tetragonal ZrTa4Nb5 (P4/mmm), (101)-oriented surface, TaNb-terminated, with TaNb and ZrNb beneath; r²SCAN; outward relaxation of surface Nb atoms relative to the slab center: -0.18 angstrom; outward relaxation of surface Ta atoms relative to the slab center: -0.30 angstrom